r2SCAN shifted to the HSE06 gap run on orthorhombic Cu1 La3 O6 (space group Cmc2_1, no. 36) finished: refractive index n along [100] at λ = 589 nm = 2.23, n (E ∥ b, λ = 589 nm) = 2.23, refractive index at 589 nm for light polarized along c = 2.42
DFT-r2SCAN run on tetragonal Ta1 W2 (space group I4/mmm, no. 139) finished: Vzz at the Ta nucleus = 1.79 ×10²¹ V/m², Ta quadrupolar asymmetry parameter ηQ = 0.00, absolute value of the nuclear quadrupole coupling constant of tantalum = 137 MHz, highest ν_NQR(Ta) = 29.3 MHz, Vzz at the W nucleus = -0.19 ×10²¹ V/m², W quadrupolar asymmetry parameter ηQ = 0.00
r2SCAN+rVV10 run on orthorhombic Ag1 I2 Rb1 (space group Cmcm, no. 63) finished: Vzz at the Rb nucleus = -1.26 ×10²¹ V/m², Rb quadrupolar asymmetry parameter ηQ = 0.81, absolute value of the nuclear quadrupole coupling constant of rubidium = 4.06 MHz, highest ν_NQR(Rb) = 2.24 MHz, Vzz at the Ag nucleus = 3.26 ×10²¹ V/m², Ag quadrupolar asymmetry parameter ηQ = 0.88
r2SCAN+U run on rhombohedral Bi1 Mn2 O6 Sc1 (space group R3, no. 146) finished: net magnetic moment μ = 0.8 Bohr magnetons per atom